clean tungsten (110) surface, reaction Hf(NEtMe)4 → C12H31HfN4* + H* (by C-H scission; Hf(NEtMe)4 = tetrakis(ethylmethylamido)hafnium) at a full inhibitor layer of butanal (bound by butanal → C4H7O* + ½ H2; 4.0 per nm²), less one molecule per cell,, lateral cell area: 1.48 nm² / r²SCAN+rVV10 / Bader atomic charge of the W atom taking part in the reaction, at the transition state 0.08 e / Bader atomic charge of the C atom taking part in the reaction, at the transition state 0.54 e / Bader atomic charge of the H atom taking part in the reaction, at the transition state -0.34 e